First-principles data

InBiTe2 (R3m), (11-20) surface, 8.8 Å film / TASK / electron affinity 3.20 eV